Computed values

CaMnF6 [R-3], Cu substituting for Ca, 1 in 4 by HSE06 hybrid DFT => calculated HOMO-LUMO gap 3.598 eV, total spin moment per cell 13 μB, maximum local spin moment 2.885 μB